{"formula": "NaSbF6", "sg": "No. 148", "xc": "DFT-r2SCAN", "density [g/cm³]": 3.55, "energy above competing phases [meV/atom]": -193, "cohesive energy [eV/atom]": 3.84}
{"formula": "Nb11Cr2O8", "sg": "No. 139", "case": "double counting: following, bands: pbesol, kelvin: 600", "xc": "PBEsol+DMFT at 600 K", "magnetic ions' share of the states at the poorer edge of the gap by DMFT, taken as 0 if there is no gap or a wide band sets it [%]": 0.00}
{"formula": "FeCoLi3NaS4", "sg": "No. 1", "xc": "a learned potential, on a structure that the potential relaxed and DFT didn't", "volume by a learned potential, on a structure that it relaxed and DFT didn't [Å³ per atom]": 17.58, "formation energy by a learned potential, on a structure that it relaxed and DFT didn't [eV per atom]": -1.030, "energy above rivals by a learned potential, on a structure that it relaxed and DFT didn't [meV per atom]": 93}
{"formula": "Pa2Ni3O8", "sg": "No. 12", "xc": "r²SCAN+U", "formation energy [eV per atom]": -2.57}
{"formula": "RuRhInSb4", "sg": "P21/c", "xc": "r²SCAN+rVV10", "volume [Å³ per atom]": 22.7}
{"formula": "Au2Pd2Mn", "sg": "No. 12", "xc": "DFT-r2SCAN", "volume [Å³ per atom]": 15.9}
{"formula": "OsNi2O4", "sg": "No. 141", "xc": "r²SCAN+U", "net magnetic moment [μB per atom]": 0.00}
{"formula": "Ag2NbO3", "sg": "P21/c", "xc": "DFT-r2SCAN", "volume [Å³ per atom]": 14.2}
{"formula": "Y2CaO4", "sg": "No. 122", "xc": "DFT-r2SCAN", "shear modulus [GPa]": 50, "Young's modulus [GPa]": 132}
{"formula": "Pd2Fe4Ba3As6", "sg": "No. 139", "xc": "DFT-r2SCAN", "formation energy [eV per atom]": -0.70}
{"formula": "AlInBaSi", "sg": "No. 31", "xc": "DFT-r2SCAN", "energy above competing phases [meV/atom]": 61, "cohesive energy [eV/atom]": 3.59, "states at Fermi level [per eV per atom]": 0.13}
{"formula": "Hf2Ag2O5", "sg": "No. 12", "case": "ISPIN = 1", "xc": "DFT-r2SCAN", "formation energy [eV per atom]": -2.52}
{"formula": "Lu2Mn2O5", "sg": "Pnnm", "xc": "r²SCAN+U", "net magnetic moment [μB per atom]": 0.00}
{"formula": "La2O2(N2)(NO3)2", "sg": "C2/m", "xc": "r²SCAN+U", "density [g/cm³]": 3.71}
{"formula": "LiGaS2", "sg": "Pca21", "case": "(110) surface", "xc": "DFT-r2SCAN", "surface energy [J/m²]": 0.56}
{"formula": "Mn7SiO16", "sg": "No. 65", "xc": "r²SCAN+U", "density [g/cm³]": 5.11, "energy above competing phases [meV/atom]": 29}